DFT results

LaYbSe3 (Cmcm)
functional: PBEsol
electron effective mass: 0.55 m0

ordered CuCNTe0.5S0.5 (Pm)
functional: r2SCAN+SOC
electron effective mass: 0.50 m0

LiCdPSe4 (I-4)
functional: PBEsol
electron effective mass: 1.14 m0

CaThI6 (C2/m)
functional: r2SCAN
electron effective mass: 1.07 m0

ordered ZnAs0.25P1.75 (P1)
functional: HSE06
electron effective mass: 0.46 m0

CuAgTlAlS4 (I-4)
functional: HSE06
electron effective mass: 0.19 m0

Cd2SnGeP4 (I-4)
functional: PBEsol
electron effective mass: 0.06 m0

Hf2RuPdBi2 (I-42d)
functional: r2SCAN
electron effective mass: 0.15 m0

In2S5 (C2/m)
functional: r2SCAN+D3(BJ)
electron effective mass: 0.33 m0

ScVO4 (Cmcm)
functional: WC
electron effective mass: 1.05 m0

BiSbSe2Te (R3m), 2D slab, 2-layer-thick film
functional: r2SCAN+D4
electron effective mass: 0.11 m0

SnPt3S8 (P-3m1)
functional: r2SCAN+D3(BJ)-ATM+SOC
electron effective mass: 0.49 m0

In4AlAs5 (I-4)
functional: r2SCAN+rVV10
electron effective mass: 0.04 m0

Rb2CaZn2S4 (C2/m)
functional: mBEEF
electron effective mass: 0.34 m0

Na2TaVSe4 (P-6m2)
functional: PBEsol
remark: doubtful: the gap is so narrow that the bands may be inverted
electron effective mass: 0.96 m0

CuAgHgSiSe2Te2 (Aem2)
functional: PBEsol
remark: doubtful: the gap is so narrow that the bands may be inverted
electron effective mass: 0.04 m0